{"formula": "Cu(111) with adsorbed SiH3Cl and no other surface species or termination layer", "case": "1.14 intact molecules per nm²", "xc": "rev-vdW-DF2", "remark": "at best metastable, as a reacted form is lower in r2SCAN+rVV10", "length of the shortest adsorbate-to-surface Si-Cu bond [Å]": 2.36}
{"formula": "a-Al2O3 (7.2 OH/nm²)", "case": "reaction O-H* + Ru(cymene)(chd) → O-Ru(chd)(cymene·H)* (Ru(cymene)(chd) = (1,3-cyclohexadiene)(p-cymene)ruthenium), 1.11 nm² supercell, gas pressure 10 Pa", "xc": "transition-state theory on r²SCAN+rVV10", "remark": "this method missed its lab check on sticking probabilities; a lower path may exist; an approximate top, which may be no true saddle; crowded by its periodic images; includes a surface proton's move; one patch of a glass that a learned potential made; the slab has a lower form", "log10(A / s⁻¹) for the reaction from the adsorbed state at 250 °C": 12.3, "log10 of the surface reaction rate constant relative to the adsorbed state, k in s⁻¹, T = 250 °C": -7.6}
{"formula": "polar dissociation of an isolated GeH3(SiH3) molecule to GeH3⁻ and SiH3⁺ by electron impact", "xc": "PBE0-D3(BJ)//ωB97X-D3(BJ)", "remark": "not checked against measurements", "thermodynamic threshold energy at 0 K [eV]": 9.69}
{"formula": "zinc-blende BN", "case": "V_B–V_N center, lowest-energy structure taken separately for each charge", "xc": "hybrid DFT (HSE06)", "remark": "not checked against measurements", "min eig(Pij), elastic dipole tensor, q = -2, EF − E_VBM = 0 (positive for expansion) [eV]": -1.0, "elastic dipole tensor, middle principal component, q = -2, EF at VBM, positive if the defect expands the lattice [eV]": -1.0, "most positive principal value of the elastic dipole tensor for charge state -2, Fermi level pinned at the VBM (positive for an expansive defect) [eV]": 0.2}
{"formula": "Mo(NH2)(HI)I2 adsorbed on Mo/N-terminated β-Mo2N(001)", "xc": "rev-vdW-DF2", "remark": "close to its periodic image, so may depend on the cell's size; some starts fell apart, so it may be short-lived", "Mo–N bond distance in the adsorbate [Å]": 2.16, "N–H bond distance in the adsorbate [Å]": 1.02}
{"formula": "B-substituted wurtzite AlN (8.33% cation-site substitution)", "case": "film orientation (0001), +2% biaxial strain, Al44B4N48 simulation cell, one quasi-random structure", "xc": "r²SCAN+rVV10", "remark": "not checked against measurements", "unit-cell parameter a [Å]": 3.122, "unit-cell dimension along the c axis [Å]": 4.848}
{"formula": "gaseous tBuCl", "case": "name: tert-butyl chloride", "xc": "ωB97M-V//ωB97X-D3(BJ)", "proportion of C 2p character in the extra electron's orbital at the fragmented anion geometry [%]": 72, "proportion of H 1s character in the extra electron's orbital at the fragmented anion geometry [%]": 22, "r.m.s. radius of the captured electron's orbital in the anion after dissociation [Å]": 1.7}
{"formula": "AlCu(001)", "sg": "C2/m, monoclinic", "case": "outer planes as cut: Cu/Cu/Al/AlCu at depths of 0.0/0.1/1.3/1.4 Å, axes: 12.1 × 4.1 × 6.9 Å", "xc": "optB88-vdW//rev-vdW-DF2", "remark": "not checked against measurements", "work function Φ [eV]": 4.92}
{"formula": "clean (110) surface of RuAl", "case": "Ti atom (in I3Ti; bonded to 3 I, and to 2 Ru and 2 Al of the surface) of reacted TiI4 (split into I3Ti (on Al and Ru) and I (on Al and Ru)), adsorption density 1.00 nm⁻²", "xc": "PBEsol ΔSCF on r²SCAN+rVV10 geometries", "remark": "its lab check passed, but had no case like this; its calibration, in a metal, may not carry over; other products may be lower; less sure for a transition metal in a compound", "Ti 2p3/2 BE (vs. EF, one-point calibration to experiment) [eV]": 454.49}
{"formula": "bare TiN(100) slab", "case": "reaction [C6H6N]* + Mo(PhEt)2 → [C6H6N]Mo(PhEt)* + PhEt (Mo(PhEt)2 = bis(ethylbenzene)molybdenum) at a full inhibitor layer of aniline (bound by aniline → C6H6N* + ½ H2; 4.5 per nm²), 1.78 nm² surface unit cell", "xc": "r²SCAN+rVV10", "remark": "not checked against measurements; from a constrained structure, not a true saddle", "energy barrier with respect to the adsorbed state [eV]": 6.26}
{"formula": "a 5-layer stack of MoS2 in AbA BcB CaC AcA BaB stacking", "case": "sites lettered from the bottom, anions in capitals", "xc": "DFT (LDA)", "remark": "not checked against measurements", "fixed lattice constant (a = a_monolayer) [Å]": 3.120, "dipole potential step (upper vacuum relative to lower vacuum) [mV]": -83.1, "vertical 2D polarization (up is positive) [pC/m]": -0.736}
{"formula": "Ca+Zr co-substituted rocksalt Al0.75Sc0.25N (cation-site fractions: 4.17% Ca, 4.17% Zr)", "case": "fully relaxed Al32Sc12Zr2Ca2N48 supercell, one special quasi-random structure", "xc": "DFT (PBEsol)", "remark": "not checked against measurements", "unit-cell parameter a [Å]": 4.234}
{"formula": "gas-phase reaction SeClBr → SeCl + Br", "xc": "CCSD(T)//PBE0-D3(BJ)", "reaction enthalpy for bond cleavage at 298 K [kJ/mol]": 194.0}
{"formula": "reaction cyclo[CH2CH2CH2CHCHCH]* → chd* + H* on Si-terminated C49-TiSi2(021) (axes a < c < b)", "case": "chd: 1,3-cyclohexadiene", "xc": "r²SCAN+rVV10//rev-vdW-DF2", "remark": "the same calculation in rev-vdW-DF2 missed its lab check; the surface itself rearranges", "activation barrier relative to the adsorbed reactant [eV]": 1.25}
{"formula": "methylated a-SiO2 (SiOCH model) with 2.8 Si-CH3 and 1.4 OH per nm²", "case": "reaction O-H* + hexyne → O-(hexyne·H)* (hexyne = 3-hexyne), 1.45 nm² supercell, gas pressure 10 Pa", "xc": "transition-state theory on ωB97M-V//r²SCAN+rVV10", "remark": "r2SCAN+rVV10 missed its lab check on sticking probabilities; one patch of a glass that a learned potential made; the slab may have a lower form", "Arrhenius activation energy of the surface reaction starting from the adsorbed state at 250 °C [eV]": 2.07, "log10 of the surface reaction rate constant relative to the adsorbed state, k in s⁻¹, T = 250 °C": -8.4, "log10 of the back-reaction rate constant in s⁻¹ at 250 °C": -13.9, "log10 of the reaction probability at 250 °C": -18.5}
{"formula": "H2 on Co(0001)", "xc": "detailed balance with unit sticking on optB88-vdW//rev-vdW-DF2", "remark": "the same calculation in rev-vdW-DF2 missed its lab check on binding energies", "lg(k_des/s⁻¹) at T = 200 °C": 12.4, "lg(k_des/s⁻¹) at T = 300 °C": 12.7, "lg(k_des/s⁻¹) at T = 400 °C": 12.9}
{"formula": "gaseous NiPr2", "case": "name: diisopropylaminyl radical", "xc": "binary-encounter-Bethe (BEB) theory on Hartree-Fock orbitals with an ωB97M-V threshold", "peak electron-impact TICS [Å²]": 17.5}
{"formula": "O-deficient site (V_O) with added Cl close to the a-SiO2/a-InGaZnO4 interface", "case": "in the amorphous InGaZnO4, 2.2 Å away from interface 1", "xc": "hybrid DFT (HSE06)", "remark": "one site in one model; a lower structure may be missing; not checked against measurements", "defect passivation energy, Cl2 molecule reference, mid-gap Fermi level of amorphous InGaZnO4 (negative = energy released) [eV]": -1.14, "energy of reaction for passivation from HCl with 1/2 H2 given off, Fermi energy at midgap of amorphous InGaZnO4 (negative = exothermic) [eV]": -0.16}
{"formula": "H at an interstitial site in amorphous In-Ga-Zn oxide (In:Ga:Zn = 1:3:2 at. ratio)", "case": "charge +1, hydroxyl O bonded to Ga at 2.05 Å and In at 2.28 and 2.34 Å, next O at 1.78 Å from H", "xc": "DFT (r2SCAN)", "remark": "a learned potential made the glass; this method's wavenumbers just missed their lab check", "harmonic O-H stretching frequency [cm-1]": 3228, "O–H distance [Å]": 0.991, "QB(H) [e]": 0.61}
{"formula": "pristine W(110)", "case": "reaction Mo(CO)6 → Mo(CO)5* + CO*, 1.13 nm² surface unit cell", "xc": "rev-vdW-DF2//r²SCAN+rVV10", "remark": "r2SCAN+rVV10 missed its lab check on barriers; from a constrained structure, not a true saddle", "transition-state energy relative to the separated reactants [eV]": -4.84}
{"formula": "monoclinic HfO2", "case": "Ru_Hf center, spin-polarized, total moment 2 μB at charge state +2 and 3 μB at charge state +1", "xc": "DD-r²SCAN", "remark": "the host itself traps this carrier about as well", "ε(2+/+) − Ev [eV]": 0.66, "Ec − ε(2+/+) [eV]": 5.92}
{"formula": "CCCC on Rh(211)", "xc": "rev-vdW-DF2", "d(C_ads–Rh_surf), shortest [Å]": 2.02, "d_max(C-C) within the adsorbate [Å]": 1.47}
{"formula": "Si dangling bond (back-bonded to two Ge and one Si) near the HfO2/SiO2/Si0.75Ge0.25(001) interface with Si0.75Ge0.25 strained to Si", "case": "0.6 Å into the Si0.75Ge0.25 from interface 4, the lower (001) face of Si0.75Ge0.25 against SiO2, total charge 0, reaction: Si• + H2 → Si-H + H", "xc": "RPBE", "remark": "one path at one site in one model; the released atom ends up bonded, not free; an end point may not be fully relaxed; the path dips below its end; the same calculation in HSE06 missed its lab check", "ΔEFS vs. DB⁰ + H2(g) [eV]": 1.19}
{"formula": "B2 AlNi", "sg": "Pm-3m, cubic", "xc": "r²SCAN (VASP)", "remark": "not checked against measurements", "ρλ at constant λ [×10⁻¹⁶ Ω m²]": 7.28}